Calculated properties

We ran PBEsol on the (100) surface of CCrNb [P4/nmm, No. 129] (4.6 Å film) (remark: doubtful) and found that its mean distance to the nearest neighbour is 1.992 Å, its distance between the film's outermost nuclei is 3.136 Å and its shortest distance between two atoms is 1.903 Å.
We ran PBEsol on the (11-20) surface of Hf2P2S [P-3m1, No. 164] (5.6 Å film) and found that its computed band gap is 0.00 eV.
When ordered GeSe0.5Te0.5 [Pmc2_1, No. 26] is calculated with r2SCAN+rVV10, the lattice constant a is 3.981 Å, the lattice constant b is 4.597 Å, the lattice constant c is 11.44 Å, the density is 5.584 g/cm³, the mean distance to the nearest neighbour is 2.600 Å and the mean spacing of the layers is 5.718 Å.
We ran PET-OMat-S (machine-learned potential) on the point defect V_Sc[0] (site 2 of 3) in ordered Sc0.5In0.5N [Pm, No. 6] (24-atom cell, from the pure elements) and found that its formation energy is 8.54 eV.
We ran PBEsol on a sheet of NiP2SnSe6 [C2] (2 layers) and found that its net magnetic moment is 0.17 μB/atom.
We ran PBEsol on a neutral Co vacancy in RuCoSi2 [P21] (32-atom cell, from the pure elements) and found that its formation energy is 1.23 eV.
When gamma-TiAl [P4/mmm] is calculated with PBEsol, the computed band gap is 0.00 eV. Measurements on TiAl (phase not stated) find a band gap of 0 eV (metallic, no gap).
We ran r2SCAN on the point defect H_i[0] in AuCu [P-6m2, No. 187] (36-atom cell) and found that its density of states within about 0.4 eV of the Fermi level is 0.269 states/eV per atom.
We ran rSCAN on a free-standing 2D crystal of InSbTe3 (remark: doubtful) and found that its electron affinity is 5.02 eV.
We ran PBEsol on a free-standing 2D crystal of S5SeTi3 and found that its work function is 5.67 eV.
We ran PBEsol on a neutral N interstitial in TiMoAl6 [C2/m] (24-atom cell) and found that its density of states within about 0.4 eV of the Fermi level is 0.365 states/eV per atom.
When the point defect Sn_i[0] in Ge6Si5Sn [Pmm2, No. 25] (24-atom cell, from the pure elements) is calculated with r2SCAN (remark: doubtful: it includes the strain energy of another functional's geometry), the formation energy is 4.17 eV.
When the (100) surface of Ag2NiSn [P4/nmm] (8.3 Å film) is calculated with PBE (remark: doubtful), the density of states within about 0.2 eV of the Fermi level is 0.381 states/eV per atom.
We ran PBEsol on the (11-20) surface of AlGa2N3 [P3m1, No. 156] (9.5 Å film) and found that its ionization energy is 5.77 eV.
When GeO8Ti3 [Immm, No. 71] is calculated with PBE, the mean distance from Ti to its 6 nearest neighbours is 1.973 Å.
We ran LDA on the (100) surface of alpha-PbO2-type GeO2 (4.3 Å film) and found that its electron affinity is 6.54 eV.